Calculated properties

| formula | space group | case | method | remark | theoretical band gap [eV] | experiment |
|---|---|---|---|---|---|---|
| Hf4MoWPb2 | P4/mmm, tetragonal | - | rMS-RPBEl | - | 0.00 | - |
| CoNi3Ge2 | P4mm, tetragonal | ε_biax = +2.4% in the (001) plane | DFT (PBEsol) | - | 0.00 | - |
| Pt4Ni3PdAu4In4 | I4mm, tetragonal | - | DFT-LDA | - | 0.00 | - |
| Cu2SnSe2Te | Cmc21 | at 0.5 GPa | HSE06 hybrid DFT | - | 0.48 | - |
| CaS2C2O6F6 | R-3, rhombohedral | biaxially strained by +2.4% in the (0001) plane, cell otherwise fixed | rev-vdW-DF2 | - | 6.36 | - |
| In2AlP3 | Cmcm, orthorhombic | - | HSE06 hybrid DFT | - | 0.00 | - |
| LiAgHgSnS3Te | Cm, monoclinic | - | DFT-LDA | doubtful: the gap is so narrow that the bands may be crossed or inverted | 0.07 | - |
| Hf5Ir4Co | P4/mmm, tetragonal | - | HSE12s | not the ground state | 0.00 | - |
| Cr3C2 (chrome carbide) | P4/mbm, tetragonal | ε_biax = +1% in the (110) plane | rSCAN | - | 0.00 | unstrained Cr3C2 (Pnma): band gap = 0 eV (metallic, no gap) |
| Ca2CrO4 | I4/mmm | - | PBEsol+DMFT | - | 0.00 | - |
| Pb2SnHgS4 | P2/m, monoclinic | - | MS1 | - | 0.00 | - |
| In2GaAlP4 | R3m, rhombohedral | - | DFT (PBEsol) | - | 0.82 | Al0.25Ga0.25In0.5P (alloy, F-43m): band gap = 2.25 eV (disordered alloy, at direct-indirect crossover composition) |
| Ni2SSe2 | R-3m, rhombohedral | pressure: 3 GPa | HSE06 hybrid DFT | - | 0.00 | - |
| HgZnSe2 | R3m, rhombohedral | - | r2SCAN meta-GGA | - | 0.21 | - |
| LaOsSbO6 | P312, trigonal | - | PBE0 | - | 1.09 | - |
| Al2Se3 | C2/c | - | PBE0 | - | 1.56 | Al2Se3 (α): band gap = 3.1 eV |
| Cs2InSb | P2_1/m, monoclinic | - | revTPSS | - | 0.40 | - |
| Sc6Ru4FeCo | P4/mmm, tetragonal | uniaxially strained by +1% along [100] | PBEsol+SOC | - | 0.00 | - |
| ZnGa2S2TeSe | P1 | - | DFT (PBEsol) | - | 1.45 | - |
| PbZnSe2 | P4/mmm | - | TASK | - | 0.00 | - |
| SrCaWO5 | P1, triclinic | - | DFT (PBEsol) | - | 3.49 | - |
| Cs4Au2AsP | Amm2, orthorhombic | uniaxially strained by -0.8% along [100] | HSE06 hybrid DFT | - | 1.44 | - |
| Cs3K2AuP2 | R-3m, rhombohedral | - | HSE06 hybrid DFT | - | 1.77 | - |
| BaCu4P2 | R-3m | -2% biaxial strain in the (0001) plane | DFT (PBEsol) | - | 0.00 | - |
| Ge6H22N2O6P2 | P21/c | - | optB86b-vdW | - | 3.75 | - |
| Ti3TaC3 | Cmcm, orthorhombic | ε_biax = -0.8% in the (010) plane | HSE06 hybrid DFT | - | 0.00 | - |
| CsO3Cl | R3m, rhombohedral | - | DFT-LDA | - | 4.97 | - |
| ScBi4Se7 | P-3m1, trigonal | - | HSE06 hybrid DFT | - | 0.00 | - |
| Ag2ZnF4 | I4/mmm, tetragonal | - | evGW0@r2SCAN | - | 4.16 | - |
| C4H6 | C2/m, monoclinic | - | r2SCAN+rVV10 | - | 5.15 | - |
| Pb3Zn3SeTe5 | P3m1, trigonal | - | PBE0@PBE | - | 1.21 | - |
| Ga2B2P3Sb | R3m | - | r2SCAN meta-GGA | - | 0.76 | - |